Computed values

[AM05] ZrTiNb2N4 (C2/m), +2% uniaxial strain along [100], other dimensions held: density of states within about 0.2 eV of the Fermi energy = 0.360 states/eV per atom
[PBEsol] tetragonal Ba2FeTaO6 (P4/mmm) (remark: not the ground state): density of states within about 0.2 eV of the Fermi energy = 0.235 states/eV per atom, electron spin polarization in an energy window around E_F = -55.94 %, largest atomic spin magnetic moment = 3.490 μB
[PBE] tetragonal EuPdPtAs2 (P4/nmm), under biaxial strain of +1.5% in the (001) plane (remark: doubtful): density of states within about 0.2 eV of the Fermi energy = 0.966 states/eV per atom, electron spin polarization in an energy window around E_F = 53.22 %
[r2SCAN] orthorhombic Ba2HgGeO5 (Pmm2): density of states within about 0.2 eV of the Fermi energy = 0.136 states/eV per atom
[PBEsol] rhombohedral TaHfCN (R3m), in the TaNbCN lattice: density of states within about 0.2 eV of the Fermi energy = 0.278 states/eV per atom, Fermi velocity averaged over the Fermi surface = 8.174 10⁵ m/s
[rSCAN] Tb3Al (Pm-3m), -2% uniaxial strain along [111]: density of states within about 0.2 eV of the Fermi energy = 0.769 states/eV per atom, Fermi velocity averaged over the Fermi surface = 2.227 10⁵ m/s, electron spin polarization in an energy window around E_F = 5.68 %, largest atomic spin magnetic moment = 6.093 μB
[LDA] rhombohedral Bi2RuFeO6 (R3), -3% uniaxial strain parallel to [0001]: density of states within about 0.2 eV of the Fermi energy = 0.772 states/eV per atom, electron spin polarization in an energy window around E_F = 11.80 %, largest atomic spin magnetic moment = 3.510 μB
[r2SCAN+rVV10] monoclinic HfPtS2Te2 (Pm), under biaxial strain of -2% in the (001) plane: density of states within about 0.2 eV of the Fermi energy = 0.192 states/eV per atom
[PBEsol] Zn3SSe2 (P-3m1): density of states within about 0.2 eV of the Fermi energy = 0.248 states/eV per atom
[SCAN] hexagonal PbCdS2 (P-6m2) (remark: doubtful): density of states within about 0.2 eV of the Fermi energy = 0.207 states/eV per atom
[LDA] trigonal VSe2 (P-3m1) (remark: not the ground state): density of states within about 0.2 eV of the Fermi energy = 0.710 states/eV per atom, Fermi velocity averaged over the Fermi surface = 3.342 10⁵ m/s, electron spin polarization in an energy window around E_F = 0.87 %, VRH shear modulus G = 34.04 GPa, modulus of elasticity (Hill average) = 83.14 GPa, second-order elastic constant C11 = 168.3 GPa
[PBE] tetragonal TlGaBi2 (P4/mmm): density of states within about 0.2 eV of the Fermi energy = 0.543 states/eV per atom
[PBEsol] cubic TiN (Fm-3m), in the ZrN lattice: density of states within about 0.2 eV of the Fermi energy = 0.574 states/eV per atom, Fermi velocity averaged over the Fermi surface = 5.574 10⁵ m/s, VRH shear modulus G = 86.87 GPa, modulus of elasticity (Hill average) = 196.2 GPa, second-order elastic constant C11 = 152.6 GPa, second-order elastic constant C12 = 56.01 GPa; vs observed: unstrained TiN (cubic, Fm-3m): shear modulus = 192 GPa, Young's modulus = 370 GPa
[LDA] Cu3Ga (Pm-3m), on the lattice of Ni3Ga: density of states within about 0.2 eV of the Fermi energy = 0.264 states/eV per atom, Fermi velocity averaged over the Fermi surface = 11.45 10⁵ m/s
[PBEsol] cubic double perovskite Sr2CrReO6, under biaxial strain of -1.2% in the (110) plane (remark: doubtful): density of states within about 0.2 eV of the Fermi energy = 0.515 states/eV per atom, energy relative to the unstrained structure = 3.596 meV per atom, mean in-plane stress σ_∥ (positive = tensile) = -4.137 GPa
[PBEsol] NbMoNi6 (P-6m2): density of states within about 0.2 eV of the Fermi energy = 0.714 states/eV per atom
[PBEsol] GaAl2 (I4/mmm), +0.8% uniaxial strain along [100] (remark: doubtful: the k-mesh, or the interpolation on it, may be too coarse): density of states within about 0.2 eV of the Fermi energy = 0.351 states/eV per atom, Fermi velocity averaged over the Fermi surface = 13.32 10⁵ m/s, energy relative to the unstrained structure = 0.158 meV per atom, uniaxial normal stress (compression negative) = 0.795 GPa
[LDA] monoclinic Al2B3N2P3 (Cm), -1.5% uniaxial strain parallel to [010]: density of states within about 0.2 eV of the Fermi energy = 0.135 states/eV per atom, uniaxial normal stress (compression negative) = -4.919 GPa
[PBEsol] tetragonal Ni6SbTe2 (I4mm), under biaxial strain of +1% in the (110) plane: density of states within about 0.2 eV of the Fermi energy = 0.715 states/eV per atom
[GFN1-xTB (tight binding)] trigonal ordered Ge1.5Si0.5C (P3m1), at 2 GPa: density of states within about 0.2 eV of the Fermi energy = 0.316 states/eV per atom
[PBE] monoclinic ordered Si0.5Ge0.5 (Cm), in the SiSn lattice (remark: doubtful): density of states within about 0.2 eV of the Fermi energy = 0.057 states/eV per atom
[r2SCAN] Ag3In3SnSb (Pm), +2.4% biaxial strain in the (010) plane (remark: doubtful): density of states within about 0.2 eV of the Fermi energy = 0.351 states/eV per atom, energy relative to the unstrained structure = 2.646 meV per atom
[PBE] orthorhombic PdNiSi2 (Pmn21), under biaxial strain of -1% in the (100) plane: density of states within about 0.2 eV of the Fermi energy = 0.254 states/eV per atom, energy relative to the unstrained structure = 1.484 meV per atom, mean in-plane stress σ_∥ (positive = tensile) = -1.719 GPa
[LDA] orthorhombic YHf2Ta (Pmm2): density of states within about 0.2 eV of the Fermi energy = 1.010 states/eV per atom